| compound | symmetry | system | theory | calculated band gap [eV] | measured |
|---|---|---|---|---|---|
| Ag1 Te1 Tl1 | Pnma, #62 | +1.6% biaxial strain in the (001) plane, other dimensions held | HSE06@PBE | 1.18 | - |
| PbMgS2 | P-6m2 | - | SCAN | 0.00 | - |
| Hf1 O8 Ti2 Zr1 | Pmm2, #25 | - | DFT-r2SCAN | 2.70 | - |
| Cd2 O1 Te1 | P3m1, #156 | at 2 GPa | DFT-PBE | 0.00 | - |
| Ge1 O4 Ti1 | P312, #149 | +1% biaxial strain in the (0001) plane, other dimensions held | AM05 | 3.85 | - |
| Pt1 S1 Se3 Ti1 | P3m1, #156 | - | DFT-HSE06 | 0.00 | - |
| zinc-blende beryllium selenide | F-43m, #216 | - | DFT-PBE | 2.62 | band gap 4.2 eV |
| diamond (carbon) | - | -1% biaxial strain in the (001) plane | HSE06@PBE | 5.16 | unstrained C (diamond, Fd-3m): band gap 5.4 eV (300 K) |
| mercury gallium sulfide (HgGa$_{2}$S$_{4}$) | Ama2, #40 | -1.2% biaxial strain in the (001) plane | HSE06@PBE | 1.63 | unstrained HgGa2S4 (I-4): band gap 2.84 eV (single crystal, photoelectric measurements) |
| Ba2TiSnO6 | P4/mmm | at 12 GPa | DFT-r2SCAN | 2.36 | - |
| Cs1 F6 K1 Ru1 | F-43m, #216 | - | PW91 | 0.00 | - |
| Br1 Cu2 H3 O3 | R-3m, #166 | - | DFT-r2SCAN | 0.00 | - |
| C2 Ta1 V1 | P-6m2, #187 | at 3 GPa | DFT-PBE | 0.00 | - |
| CdHgTe2 | R3m | - | TPSS | 0.00 | - |
| Tb2BiO2 | I4/mmm | +3% biaxial strain in the (100) plane | DFT-r2SCAN | 0.00 | - |
| lead zirconate titanate 50/50 (Pb$_{2}$ZrTiO$_{6}$) | I4mm, #107 | -1.5% biaxial strain in the (001) plane | DFT-PBEsol | 2.16 | - |